{"formula": "In3AlGa2N6", "sg": "P31m, #157", "xc": "LDA", "hole effective mass (harmonic mean over directions) [m0]": 0.263}